Computed values

According to DFT-HSE06, the (010) surface of IrNi5 (space group Cm) (3.8 Å film) has a theoretical VBM–CBM gap of 0.00 eV.
According to DFT-HSE06, Mg3Hg2STe4 (space group Cm) has a theoretical VBM–CBM gap of 0.48 eV.